Simulation summary

AgPuSe2 (P-421m) by HSE06 → computed direct gap E$_g$^dir 1.63 eV
Li$_2$CuH$_3$ (C2/c, no. 15) by r²SCAN → conduction-band effective mass 0.31 m₀